{"compound": "chalcopyrite ZnSiP2", "method": "mBJ", "conduction-band effective mass [m_e]": 0.38, "experiment": "electron mass = 0.4 m_e (single crystal)"}
{"compound": "InAl2Sb3", "space_group": "#44", "system": "applied [010]–[100] shear of +0.75%", "method": "DFT (PBEsol)", "direction-averaged hole mass mh (harmonic mean) [m_e]": 0.127, "energy relative to the unstrained structure [meV/atom]": 0.096, "shear stress σs [GPa]": 0.133}